Computed values

Calculations on the gas-phase dissociative electron attachment e⁻ + Pt(CO)2(NCMe) → Pt(CO)(NCMe)⁻ + CO (NCMe: acetonitrile) with ωB97M-V//ωB97X-D3(BJ) (remark: not checked against measurements) yield a thermochemical threshold at 0 K of 0.24 eV. With PBE0-D3(BJ)//ωB97X-D3(BJ), we obtain for the gas-phase ion-pair formation e⁻ + IrCp(C2H4)(CO) → Ir(C2H4)(CO)⁺ + Cp⁻ + e⁻ (remark: not checked against measurements) a thermochemical threshold at 0 K of 10.08 eV. With ωB97M-V//ωB97X-D3(BJ), we obtain for the reaction ZrCl(OH)(g) + e⁻ → ZrCl⁻(g) + OH(g) (remark: not checked against measurements; a ground state's spin is unsure) a thermochemical threshold at 0 K of 4.54 eV. Calculations on the gas-phase ion-pair formation e⁻ + Se(OH)(OEt) → Se(OEt)⁺ + OH⁻ + e⁻ with r2SCAN-D4//ωB97X-D3(BJ) (remark: not checked against measurements) yield a thermochemical threshold at 0 K of 9.60 eV. Calculations on the gas-phase dissociative electron attachment e⁻ + AlH2(OEt) → AlH(OEt)⁻ + H with CCSD(T)//ωB97X-D3(BJ) (remark: not checked against measurements) yield a thermochemical threshold at 0 K of 2.39 eV. Calculations on the gas-phase dissociative electron attachment e⁻ + InFBr → InF⁻ + Br with PBE0-D3(BJ)//ωB97X-D3(BJ) (remark: not checked against measurements) yield a thermochemical threshold at 0 K of 1.08 eV. Calculations on the gas-phase dissociative electron attachment e⁻ + WCl3 → WCl2 + Cl⁻ with B2GP-PLYP-D3(BJ)//ωB97X-D3(BJ) (remark: not checked against measurements; a ground state's spin is unsure) yield a thermochemical threshold at 0 K of 0.99 eV. Calculations on the O⁻ + AsI2⁺ ion-pair channel of gas-phase AsOI2 under electron impact with CCSD(T)//ωB97X-D3(BJ) (remark: not checked against measurements) yield a thermochemical threshold at 0 K of 10.08 eV. With ωB97M-V//ωB97X-D3(BJ), we obtain for the gas-phase dissociative electron attachment e⁻ + Ge(OH)(Me-amd) → Ge(Me-amd) + OH⁻ (Me-amd: N,N'-dimethylacetamidinato) (remark: not checked against measurements) a thermochemical threshold at 0 K of 2.45 eV. Calculations on F⁺ fragment ion production via e⁻ + GaF2Cl → GaFCl + F⁺ + 2e⁻ in the gas phase with CCSD(T)//ωB97X-D3(BJ) (remark: not checked against measurements) yield a thermochemical threshold at 0 K of 22.60 eV. Calculations on the F-loss channel forming CF⁻ in DEA to gaseous CF2 with ωB97M-V//ωB97X-D3(BJ) (remark: not checked against measurements) yield a thermochemical threshold at 0 K of 4.92 eV. Calculations on the gas-phase dissociative electron attachment e⁻ + PH2Et → PHEt⁻ + H with PBE0-D3(BJ)//ωB97X-D3(BJ) (remark: not checked against measurements) yield a thermochemical threshold at 0 K of 2.44 eV. With ωB97M-V//ωB97X-D3(BJ), we obtain for the gas-phase ion-pair formation e⁻ + Pt(CO)2(NCMe) → Pt(CO)2⁻ + MeCN⁺ + e⁻ (NCMe: acetonitrile) (remark: not checked against measurements) a thermochemical threshold at 0 K of 11.40 eV. Calculations on the Ru(C6H6)⁺ + C6H6 + 2e⁻ channel in electron ionization of gas-phase Ru(C6H6)2 with B2GP-PLYP-D3(BJ)//ωB97X-D3(BJ) (remark: not checked against measurements) yield a thermochemical threshold at 0 K of 8.76 eV. With ωB97M-V//ωB97X-D3(BJ), we obtain for the Ni(CO)2(NH3)⁺ + CO + 2e⁻ channel in electron ionization of gas-phase Ni(CO)3(NH3) (remark: not checked against measurements; far from the other functionals; the double hybrid and the other functionals disagree) a thermochemical threshold at 0 K of 7.26 eV. Calculations on the gas-phase dissociative electron attachment e⁻ + SiEt3 → SiEt2⁻ + C2H5 with CCSD(T)//ωB97X-D3(BJ) (remark: not checked against measurements) yield a thermochemical threshold at 0 K of 1.94 eV.